Simulation summary

monoclinic (P21/c) HfO2 with Y on 12.5% of the cation sites and Mo on 6.25% of the cation sites, stress-free, one quasi-random Hf26Y4Mo2O64 cell by r2SCAN+rVV10 -> mean Born effective charge on Y atoms 3.98 e, mean Born effective charge on Hf atoms 5.19 e, mean Born effective charge on Mo atoms 6.30 e, mean Born effective charge on O atoms -2.56 e